DFT results

## ordered Na0.5Li0.5Bi in P4/mmm
GGA-PBEsol results
phonon contribution to the resistivity at T = 300 K along the best-conducting axis: 11.40 μΩ·cm
electrical resistivity anisotropy ratio (max/min): 4.01
resistivity due to phonon scattering at 77 K, calculated with Ziman's formula: 3.51 μΩ·cm
phonon-limited temperature coefficient of resistivity α (300 K): 0.34 % per K
Drude transport lifetime τ_tr at T = 300 K: 5.5 fs
PBEsol plasma energy: 7.67 eV

## RbBaIrH6 in F-43m
r2SCAN meta-GGA results
crystallographic density D_x: 5.15 g/cm3
signed distance to the hull of all other phases (positive above): -35 meV/atom
cohesive energy of the solid: 3.28 eV atom⁻¹

## intermetallic Cu3In2Al in P6/mmm
GGA-PBEsol results
net magnetic moment μ: 0.0 Bohr magnetons per atom

## Ni2SiP3 in P21, wavelength: 633, thickness: 10
GGA-PBEsol results
average 400–700 nm optical absorption per particle volume for a small spherical nanoparticle in water: 7.6 μm² per μm³
average 700–1350 nm optical absorption per particle volume for a small spherical nanoparticle in water: 4.3 μm² per μm³
avg. imaginary dielectric constant from band-to-band transitions (800–2500 nm): 32.5

## lithium copper iodide (LiCuI2) in I-42d
HSE06 hybrid DFT results
calculated E_g: 3.7 eV

## ordered Sr0.5Ca0.5Cu in P63mc
r2SCAN meta-GGA results
E_f: -0.1 eV atom⁻¹

## intermetallic ZrIrBi in F-43m
r2SCAN with spin-orbit coupling results
spin-orbit split-off energy Δ_SO (r2SCAN): 0.713 eV
r2SCAN spin splitting at the valence band maximum: 0.000 meV
CB-edge spin splitting Δ_c from r2SCAN: 0.000 meV
α_R (CBM, r2SCAN): 0.00 eV Å
valence-band-edge valley splitting calculated with r²SCAN: 0.000 meV

## Rb2K2CdP2 in R-3m, element: K
r2SCAN+rVV10, harmonic results
lowest zone-center optical phonon frequency from r2SCAN (imaginary modes shown as negative): 41 cm^-1
highest zone-centre mode frequency from r²SCAN, neglecting LO–TO splitting: 350 cm^-1
DFT (r2SCAN) frequency of the lowest-lying period-doubling lattice mode (imaginary taken as negative): 22 cm^-1
r2SCAN most negative phonon frequency (0 if no imaginary modes): 0 cm^-1
maximum phonon frequency (r2SCAN): 377 cm^-1
average phonon frequency (r2SCAN): 115 cm^-1

## calcium iridium nitride (Ca4IrN3) in P21/m
r2SCAN+rVV10 results
E_f: -0.9 eV atom⁻¹

## BaGa2Ge2O8 in C2/c
r2SCAN meta-GGA results
crystallographic density D_x: 4.44 g/cm3
signed distance to the hull of all other phases (positive above): 16 meV/atom
cohesive energy of the solid: 5.14 eV atom⁻¹

## CsRbO2 in Pmmn
r2SCAN meta-GGA results
crystallographic density D_x: 4.26 g/cm3
signed distance to the hull of all other phases (positive above): 5 meV/atom

## ordered Mg0.6Zn0.4O in I4/mmm
r2SCAN meta-GGA results
average LO phonon energy: 77 meV

## ordered RbBr0.5Cl2.5 in R-3m
HSE06, on the structure from r2SCAN+rVV10, of the electrons alone, at long wavelengths results
HSE06-calculated refractive-index anisotropy Δn: 0.663
n (HSE06): 1.809

## Hf2BiP in P63/mmc
r2SCAN meta-GGA results
crystallographic density D_x: 11.66 g/cm3
signed distance to the hull of all other phases (positive above): -62 meV/atom
cohesive energy of the solid: 5.51 eV atom⁻¹
density of states at the Fermi level: 0.23 per eV per atom

## cubic perovskite SrGeO3
r2SCAN meta-GGA results
optical dielectric constant: 4.28
frequency of the lowest-lying optic mode at the zone centre: 181 cm^-1
highest zone-centre phonon wavenumber with the longitudinal-optical (LO) correction: 745 cm^-1
mean infrared-active phonon frequency: 250 cm^-1

## potassium lead indium oxide (K2PbIn2O6) in C2/m
r2SCAN meta-GGA results
crystallographic density D_x: 5.74 g/cm3
signed distance to the hull of all other phases (positive above): -11 meV/atom
cohesive energy of the solid: 4.02 eV atom⁻¹

## thallium lead arsenide (TlPbAs) in P-3m1
HSE06, intrinsic part, bands filled at 300 K results
intrinsic spin Hall conductivity calculated with HSE06: 470 ħ/e S/cm
collinear spin Hall conductivity from HSE06 with spins parallel to the spin current: 146 ħ/e S/cm

## lithium cobalt rhodium oxide (Li2CoRhO4) in Pm, non-spin-polarized
r2SCAN+U results
crystallographic density D_x: 5.62 g/cm3

## gold scandium sulfide (AuScS2) in R-3m
r2SCAN, of the electrons alone, at long wavelengths results
refractive index: 2.674
birefringence Δn: 0.383

## rutile GeO2, carriers: electrons
a model fitted to full electron-phonon transport (PBEsol, on bands fitted to HSE06's) results
n-type PF_max (averaged over directions, model fitted to full electron-phonon matrix elements): 6.0 μW/(cm K²)

## CsBr2Cl in Pmc21
r2SCAN+rVV10 results
net magnetic moment μ: 0.0 Bohr magnetons per atom

## nickel chromium sulfide (NiCr2S4) in C2/m
r2SCAN, averaged at 300 K results
average effective mass of holes: 0.71 m_e

## cesium sodium tantalum oxide (Cs2NaTaO4) in P21/m
r2SCAN meta-GGA results
E_f: -2.5 eV atom⁻¹

## ZrGeSi in Cmcm
r2SCAN meta-GGA results
calculated E_g: 0.0 eV